aqueous-phase Si–N bond scission by F⁻/NH4⁺ in the SiN_x model cluster SiH(OH)2-NHSiH3, associative reaction path, 1 M etchant as a preformed complex, 3 added explicit waters by PBE0-D3(BJ)/SMD//B3LYP-D4 (remark: this method missed its lab check; the change with temperature is unreliable; ωB97M-V's Si-N barriers are far below those from measured etch rates) -> per-bond log10 TST rate (rate in s⁻¹) for 1 M preassociated etchant at T = 80 °C 3.7